Calculated properties

At the PBEsol level, the Zn-decorated (20-21)[1-210] symmetric tilt grain boundary in hcp Ru (1.39 solute atoms per nm²) (remark: the same calculation in r2SCAN missed its lab check) shows a segregation energy at the most favorable segregation site, referenced to the lowest-energy bulk Ru site (negative means segregation is favorable) of -0.74 eV.